DFT results

Task: estimate the PW6B95-D3(BJ)//ωB97X-D3(BJ) result for the protonolysis reaction AlF3(g) + CH3OH(g) → Al(CH3O)F2(g) + HF(g).
Answer: reaction enthalpy ΔHr (298 K) 41.0 kJ mol⁻¹

Task: estimate the PW6B95-D3(BJ)//ωB97X-D3(BJ) result for the vapor-phase ligand metathesis of MoO2Cl2 with SiH2Cl2 giving MoH(O)2Cl and SiHCl3 (remark: not checked against measurements).
Answer: reaction enthalpy ΔHr (298 K) 36.5 kJ mol⁻¹

Q: What does PBE0-D3(BJ) give for the gas-phase reaction Ru(CH2CHCH2)2(cod) → Ru(CH2CHCH2)(cod) + CH2CHCH2 (cod: 1,5-cyclooctadiene) (remark: not checked against measurements)?
A: The heat of reaction, ΔH, at 298 K is 229.1 kJ mol⁻¹ and the entropy change of the reaction at 298 K and 1 bar is 231 J/(mol K).

Task: estimate the PBE0-D3(BJ) result for the gas-phase reaction Al(CH3CH(CH2)CH3)2F → Al(CH3CH(CH2)CH3)F + CH3CH(CH2)CH3 (remark: not checked against measurements).
Answer: heat of reaction, ΔH, at 298 K 311.1 kJ mol⁻¹ and entropy change of the reaction at 298 K and 1 bar 196 J/(mol K)

Q: What does PBE0-D3(BJ) give for the gas-phase reaction MoCp(CO)2(NO) → Mo(CO)2(NO) + Cp (remark: not checked against measurements)?
A: The heat of reaction, ΔH, at 298 K is 485.0 kJ mol⁻¹ and the entropy change of the reaction at 298 K and 1 bar is 214 J/(mol K).

Q: What does ωB97M(2)//PBE0-D3(BJ) give for the gas-phase reaction Rh(allyl)(C2H4)2 + H2 → RhH(C2H4)2 + propene (remark: not checked against measurements)?
A: The ΔrH(298 K) is 91.6 kJ mol⁻¹.

Task: estimate the ωB97M-V//ωB97X-D3(BJ) result for the abstraction VCl4(g) + SiH3(g) → VCl3(g) + SiH3Cl(g) (remark: this method missed its lab check on transition metals' reaction enthalpies).
Answer: reaction enthalpy ΔHr (298 K) -193.5 kJ mol⁻¹, Gibbs free energy of reaction at 100 °C and 1 bar -196.5 kJ mol⁻¹, Gibbs free energy of reaction at 200 °C and 1 bar -197.0 kJ mol⁻¹, Gibbs free energy of reaction at 300 °C and 1 bar -197.5 kJ mol⁻¹ and Gibbs free energy of reaction at 400 °C and 1 bar -197.9 kJ mol⁻¹

Q: What does ωB97M-V//PBE0-D3(BJ) in PySCF give for the gas-phase reaction CH3C(CH3)C(CH3)CH3 → CH3C(CH2)C(CH3)CH3 + H (remark: not checked against measurements)?
A: The heat of reaction, ΔH, at 298 K is 355.1 kJ mol⁻¹.

Q: What does r2SCAN-D4//PBE0-D3(BJ) give for the gas-phase reaction Zn(NEtMe)2 + HF → ZnF(NEtMe) + HNEtMe (remark: not checked against measurements)?
A: The ΔrH(298 K) is -54.9 kJ mol⁻¹.

Task: estimate the ωB97M-V//ωB97X-D3(BJ) result for the silyl-transfer reaction SiCl(CH3)3 + Si2H6 → CH3SiCl(CH3)SiH3 + SiH3CH3 in the gas phase (remark: not checked against measurements).
Answer: reaction enthalpy ΔHr (298 K) 15.8 kJ mol⁻¹, Gibbs free energy of reaction at 100 °C and 1 bar 10.8 kJ mol⁻¹, Gibbs free energy of reaction at 200 °C and 1 bar 9.8 kJ mol⁻¹, Gibbs free energy of reaction at 300 °C and 1 bar 9.0 kJ mol⁻¹ and Gibbs free energy of reaction at 400 °C and 1 bar 8.2 kJ mol⁻¹

Task: estimate the r2SCAN-D4//ωB97X-D3(BJ) result for the protonolysis reaction SiH(CH3)3(g) + HCOOH(g) → SiH(CH3)2(OCHO)(g) + CH4(g).
Answer: reaction enthalpy ΔHr (298 K) -103.8 kJ mol⁻¹

Task: estimate the PBE0-D3(BJ)//ωB97X-D3(BJ) result for the gas-phase protolysis Sc(N(CH3)2)3 + HCl → Sc(N(CH3)2)2Cl + HN(CH3)2 (remark: the same calculation in ωB97M-V missed its lab check on transition metals' reaction enthalpies).
Answer: reaction enthalpy ΔHr (298 K) -129.5 kJ mol⁻¹

Task: estimate the r2SCAN+rVV10//PBE0-D3(BJ) result for the gas-phase reaction Zn(N(CH3)2)(C2H5) → Zn(C2H5) + N(CH3)2 (remark: not checked against measurements).
Answer: heat of reaction, ΔH, at 298 K 264.2 kJ mol⁻¹

Task: estimate the ωB97M(2)//PBE0-D3(BJ) result for the gas-phase reaction Rh(allyl)3 + NH3 → Rh(allyl)2(NH2) + propene (remark: not checked against measurements).
Answer: ΔrH(298 K) 90.8 kJ mol⁻¹

Q: What does ωB97M-V//ωB97X-D3(BJ) give for the bimolecular gas-phase addition step NH3 + MoO2Cl2 → MoO(NH2)(OH)Cl2 (remark: not checked against measurements)?
A: The reaction enthalpy ΔHr (298 K) is 26.6 kJ mol⁻¹, the Gibbs free energy of reaction at 100 °C and 1 bar is 79.8 kJ mol⁻¹, the Gibbs free energy of reaction at 200 °C and 1 bar is 94.0 kJ mol⁻¹, the Gibbs free energy of reaction at 300 °C and 1 bar is 107.8 kJ mol⁻¹ and the Gibbs free energy of reaction at 400 °C and 1 bar is 121.4 kJ mol⁻¹.

Task: estimate the CCSD(T)//ωB97X-D3(BJ) result for the gas-phase reaction CH3C(O)OH + cyclo[OSiH2OSiH2OSiH2] → CH3C(O)OSiH2OSiH2OSiH2OH (second reactant: a molecular model of a siloxane ring of three Si; surface modeled: silica) (remark: not checked against measurements).
Answer: reaction enthalpy ΔHr (298 K) -23.2 kJ mol⁻¹

Q: What does ωB97M-V//PBE0-D3(BJ) give for the gas-phase reaction Rh(MeCp)(cod) + NH3 → Rh(NH2)(cod) + MeCpH (cod: 1,5-cyclooctadiene) (remark: not checked against measurements)?
A: The ΔrH(298 K) is 213.5 kJ mol⁻¹, the ΔG_rxn at 298 K and 1 bar is 199 kJ mol⁻¹, the ΔG_rxn at 500 K and 1 bar is 188 kJ mol⁻¹ and the ΔG_rxn at 700 K and 1 bar is 176 kJ mol⁻¹.

Task: estimate the CCSD(T)//PBE0-D3(BJ) result for the gas-phase reaction Ti(NMe2)3(OEt) → TiH(NMe2)3 + MeCHO (remark: not checked against measurements).
Answer: ΔrH(298 K) 227.3 kJ mol⁻¹

Task: estimate the rev-vdW-DF2//PBE0-D3(BJ) result for the gas-phase reaction Zn(C2H5)(hfac) → Zn(C2H5) + hfac (hfac: hexafluoroacetylacetonate) (remark: not checked against measurements).
Answer: heat of reaction, ΔH, at 298 K 404.8 kJ mol⁻¹

Task: estimate the ωB97M(2)//PBE0-D3(BJ) result for the gas-phase reaction AlH2(CH3) → AlH2 + CH3 (remark: not checked against measurements).
Answer: heat of reaction, ΔH, at 298 K 350.1 kJ mol⁻¹

Q: What does PBE0-D3(BJ) give for the gas-phase reaction SiCl(CH3)3 → Si(CH2)(CH3)2 + HCl (remark: not checked against measurements)?
A: The heat of reaction, ΔH, at 298 K is 329.5 kJ mol⁻¹ and the entropy change of the reaction at 298 K and 1 bar is 150 J/(mol K).

Task: estimate the ωB97M-V//PBE0-D3(BJ) result for the gas-phase reaction WOBr3 → WOBr2 + Br (remark: not checked against measurements; a ground state's spin is unsure).
Answer: heat of reaction, ΔH, at 298 K 287.6 kJ mol⁻¹

Q: What does r2SCAN-D4//PBE0-D3(BJ) give for the gas-phase reaction GaMe2(NMe2) → GaHMe2 + MeN=CH2 (remark: not checked against measurements)?
A: The ΔrH(298 K) is 148.7 kJ mol⁻¹.

Q: What does ωB97M-V//ωB97X-D3(BJ) give for the gas-phase oxidative addition Pt(PF3)3 + Si2H6 → Pt(SiH3)2(PF3)3 (remark: this method missed its lab check on transition metals' reaction enthalpies; the path may end in a higher isomer of the product)?
A: The reaction enthalpy ΔHr (298 K) is -98.1 kJ mol⁻¹, the Gibbs free energy of reaction at 100 °C and 1 bar is -26.1 kJ mol⁻¹, the Gibbs free energy of reaction at 200 °C and 1 bar is -6.5 kJ mol⁻¹, the Gibbs free energy of reaction at 300 °C and 1 bar is 13.0 kJ mol⁻¹ and the Gibbs free energy of reaction at 400 °C and 1 bar is 32.4 kJ mol⁻¹.

Q: What does ωB97M(2)//PBE0-D3(BJ) give for the gas-phase reaction PI3 + NH3 → PI2(NH2) + HI (remark: not checked against measurements)?
A: The ΔrH(298 K) is 16.2 kJ mol⁻¹.

Q: What does PBE0-D3(BJ)//ωB97X-D3(BJ) give for the protonolysis reaction HfF4(g) + N2H4(g) → Hf(NH2NH)F3(g) + HF(g) (remark: the same calculation in ωB97M-V missed its lab check on transition metals' reaction enthalpies)?
A: The reaction enthalpy ΔHr (298 K) is 57.4 kJ mol⁻¹.

Task: estimate the PBE0-D3(BJ) result for the gas-phase reaction ScCp2Cl → ScCp2 + Cl (remark: not checked against measurements).
Answer: heat of reaction, ΔH, at 298 K 480.9 kJ mol⁻¹ and entropy change of the reaction at 298 K and 1 bar 151 J/(mol K)

Q: What does r2SCAN-D4//PBE0-D3(BJ) give for the gas-phase reaction BH2(iPr) → BH + C3H8 (remark: not checked against measurements; the program warned about an electronic state)?
A: The ΔrH(298 K) is 369.5 kJ mol⁻¹.

Q: What does PBE0-D3(BJ)//ωB97X-D3(BJ) give for the vapor-phase ligand metathesis of SnCl4 with AlI3 giving SnCl3I and AlClI2 (remark: not checked against measurements)?
A: The reaction enthalpy ΔHr (298 K) is -31.7 kJ mol⁻¹.

Q: What does ωB97M-V//ωB97X-D3(BJ) give for the gas-phase oxidative addition IrCl(CO)3 + NH3 → IrH(NH2)Cl(CO)3 (remark: this method missed its lab check on transition metals' reaction enthalpies)?
A: The reaction enthalpy ΔHr (298 K) is 54.4 kJ mol⁻¹, the Gibbs free energy of reaction at 100 °C and 1 bar is 109.1 kJ mol⁻¹, the Gibbs free energy of reaction at 200 °C and 1 bar is 123.7 kJ mol⁻¹, the Gibbs free energy of reaction at 300 °C and 1 bar is 138.1 kJ mol⁻¹ and the Gibbs free energy of reaction at 400 °C and 1 bar is 152.3 kJ mol⁻¹.

Q: What does ωB97M(2)//PBE0-D3(BJ) give for the gas-phase reaction Al(CH3)BrCl → Al(CH3)Cl + Br (remark: not checked against measurements)?
A: The heat of reaction, ΔH, at 298 K is 429.1 kJ mol⁻¹.

Task: estimate the PBE0-D3(BJ) result for the gas-phase reaction W(OEt)5 → W(OH)(OEt)4 + C2H4 (remark: not checked against measurements).
Answer: ΔrH(298 K) 72.9 kJ mol⁻¹ and ΔrS(298 K, 1 bar) 158 J/(mol K)